DFT results

dissociation of adsorbed SiI3OC(CH3)(CHC(CH3)(O)) into adsorbed SiI2OC(CH3)(CHC(CH3)(O)) and an adsorbed I atom on the Co/Si-terminated (100) surface of CoSi by optB88-vdW//rev-vdW-DF2 (remark: the same calculation in rev-vdW-DF2 missed its lab check) → transition-state level on the energy profile, with the gas-phase reactant as zero -2.59 eV
reaction MoCp(CO)2(NO)* → Mo(cyclo[CCHCHCHCH])(CO)2(NO)* + H* on Mo(110) precovered with 1.1 (Cp) per nm², periodic surface cell of 1.75 square nanometres by r2SCAN+rVV10//rev-vdW-DF2 (remark: the same calculation in rev-vdW-DF2 missed its lab check on clean surfaces' barriers; the barrier may be too high, as the path starts above the reactants' lowest state) → transition-state level on the energy profile, with the gas-phase reactant as zero -4.63 eV
reaction Rh(acac)(cod)* → Rh(acac)* + cod* on Rh(111) precovered with 10.2 Si per nm², 1.57 nm² cell, acac: acetylacetonate, cod: 1,5-cyclooctadiene by optB88-vdW//rev-vdW-DF2 (remark: the same calculation in rev-vdW-DF2 missed its lab check on clean surfaces' barriers; the barrier may be far too high, as the path may not begin at the reactant's lowest pose; the surface itself rearranges; only an estimate, as no saddle converged) → transition-state level on the energy profile, with the gas-phase reactant as zero -2.19 eV
the reaction HCl* → Cl* + H* on Ir(111) precovered with 6.8 Cl per nm², 1.03 nm² cell by RPBE//rev-vdW-DF2 (remark: any barrier to entering the layer is left out) → transition-state level on the energy profile, with the gas-phase reactant as zero 0.45 eV
reaction Ru(C6H6)(chd)* → Ru(chd)* + C6H6* on Ru(0001) precovered with 3.8 NH per nm², 1.59 nm² cell, chd: 1,3-cyclohexadiene by RPBE//rev-vdW-DF2 (remark: the path may rise further; any barrier to entering the layer is left out; only an estimate, as no saddle converged) → transition-state level on the energy profile, with the gas-phase reactant as zero 1.86 eV
*SiH(CH3)3 → *Si(CH3)3 + *H over Cu(111) by RPBE//rev-vdW-DF2 → transition-state level on the energy profile, with the gas-phase reactant as zero 0.72 eV
Al(Me-amd)(CH3)2* → Al(CH3)2* + Me-amd* on Al/Co-terminated CoAl(110), Me-amd: N,N'-dimethylacetamidinate by optB88-vdW//rev-vdW-DF2 (remark: the same calculation in rev-vdW-DF2 missed its lab check; the barrier may be far too high, as the path may not begin at the reactant's lowest pose) → transition-state level on the energy profile, with the gas-phase reactant as zero -1.51 eV
the reaction Al(CH3CH(CH2)CH3)2(Cp)* → Al(CH3CH(CH2)CH3)2* + (Cp)* on Al-terminated Al3Ta(110) by RPBE//rev-vdW-DF2 (remark: the barrier may be too low, as DFT didn't follow the whole path) → transition-state level on the energy profile, with the gas-phase reactant as zero 0.86 eV
the reaction CH3CHCH2* → CH3CHCH* + H* on Al-terminated Al3Ti(110) by RPBE//rev-vdW-DF2 → transition-state level on the energy profile, with the gas-phase reactant as zero 1.18 eV
the reaction SiH2I2* → SiH2I* + I* on Si-terminated PtSi(011) (axes b < a < c) precovered with 6.3 Cl per nm², 1.58 nm² cell by rev-vdW-DF2 (remark: this method missed its lab check on clean surfaces' barriers; the barrier may be too high, as the path starts above the reactants' lowest state; the layer rearranges into a higher form than its reference, and a lower one may exist) → transition-state level on the energy profile, with the gas-phase reactant as zero 1.09 eV
reaction Ru(C6H6)(chd)* → Ru(cyclo[CH2CHCHCHCHCH])(C6H6)* + H* on Al-terminated RuAl(100), chd: 1,3-cyclohexadiene by RPBE//rev-vdW-DF2 (remark: the barrier may be too low, as DFT didn't follow the whole path) → transition-state level on the energy profile, with the gas-phase reactant as zero 1.33 eV
reaction Ti(CH3)2Cp2* → Ti(cyclo[CCHCHCHCH])(CH3)2(Cp)* + H* on Si-terminated C54-TiSi2(111) by RPBE//rev-vdW-DF2 → transition-state level on the energy profile, with the gas-phase reactant as zero 1.95 eV
the reaction Ni(tmeda)Cl2* → Ni(CH3N(CH3)CH2CHN(CH3)CH3)Cl2* + H* on Al/Ni-terminated NiAl(110) precovered with 12.2 Al per nm², 1.64 nm² cell, tmeda: tetramethylethylenediamine by optB88-vdW//rev-vdW-DF2 (remark: the same calculation in rev-vdW-DF2 missed its lab check on clean surfaces' barriers; the surface itself rearranges; only an estimate, as no saddle converged) → transition-state level on the energy profile, with the gas-phase reactant as zero -1.24 eV
reaction MoH2Cp2* → MoHCp2* + H* on Si-terminated tetragonal MoSi2(112) precovered with 15.7 Si per nm², periodic surface cell of 1.65 square nanometres by rev-vdW-DF2 (remark: this method missed its lab check on clean surfaces' barriers; the barrier may be far too high, as the path may not begin at the reactant's lowest pose; the search may have missed a lower arrangement of the layer; the layer is metastable) → transition-state level on the energy profile, with the gas-phase reactant as zero -0.58 eV
the reaction SiCl3I* → SiCl3* + I* on Si-terminated NiSi2(111) by RPBE//rev-vdW-DF2 → transition-state level on the energy profile, with the gas-phase reactant as zero 0.99 eV
surface reaction AlH2F_ads → AlHF_ads + H_ads on IrAl(110), Al/Ir termination by r2SCAN+rVV10//rev-vdW-DF2 (remark: the same calculation in rev-vdW-DF2 missed its lab check) → transition-state level on the energy profile, with the gas-phase reactant as zero -4.02 eV
reaction HCl* → Cl* + H* on Ni/Si-terminated NiSi(111) precovered with 3.5 Cl per nm², periodic surface cell of 1.16 square nanometres by RPBE//rev-vdW-DF2 → transition-state level on the energy profile, with the gas-phase reactant as zero 0.60 eV, change in apparent activation energy relative to the clean surface, both measured from the gas phase 0.42 eV
the reaction SiI3N(C(CH3)(NCH3))(CH3)* → Me-amd* + SiI3* on Si-terminated CoSi2(111), Me-amd: N,N'-dimethylacetamidinate by RPBE//rev-vdW-DF2 (remark: only an estimate, as no saddle converged) → transition-state level on the energy profile, with the gas-phase reactant as zero 1.74 eV
splitting of chemisorbed SiBr3Cl into adsorbed SiBr3 and a chlorine adatom on Si-terminated NbSi2(10-12) by RPBE//rev-vdW-DF2 (remark: the path may rise further; only an estimate, as no saddle converged) → transition-state level on the energy profile, with the gas-phase reactant as zero 0.89 eV
surface reaction AlH2Cl* → AlH2* + Cl* on the Al-terminated γ-TiAl(110) surface by r2SCAN+rVV10//rev-vdW-DF2 (remark: the same calculation in rev-vdW-DF2 missed its lab check; the slab's lower magnetic state isn't used) → transition-state level on the energy profile, with the gas-phase reactant as zero -1.73 eV
elementary step *SiCl3OC(CH3)(CHC(CH3)(O)) → *acac + *SiCl3 over IrSi(011) (Si-terminated, cell with b < a < c), acac: acetylacetonate by rev-vdW-DF2 (remark: this method missed its lab check) → transition-state level on the energy profile, with the gas-phase reactant as zero -0.43 eV
Al(C2H5)3* dissociation to Al(C2H5)2* + C2H5* on the Al termination of θ-CuAl2(001) at a precoverage of 8.2 Cl atoms nm⁻², periodic surface cell of 1.46 square nanometres by r2SCAN+rVV10//rev-vdW-DF2 (remark: the same calculation in rev-vdW-DF2 missed its lab check on clean surfaces' barriers; the surface itself rearranges; any barrier to entering the layer is left out) → transition-state level on the energy profile, with the gas-phase reactant as zero 0.03 eV
TiI₄* → TiI₃* + I* on N/Ti-terminated TiN(100) by optB88-vdW//rev-vdW-DF2 (remark: the same calculation in rev-vdW-DF2 missed its lab check; DFT didn't follow the whole path) → transition-state level on the energy profile, with the gas-phase reactant as zero -2.13 eV
Al(CH3CH(CH2)CH3)2Cl* → Al(CH3CH(CH2)CH3)2* + Cl* on the Al/Rh-terminated RhAl(110) surface by RPBE//rev-vdW-DF2 → transition-state level on the energy profile, with the gas-phase reactant as zero -0.06 eV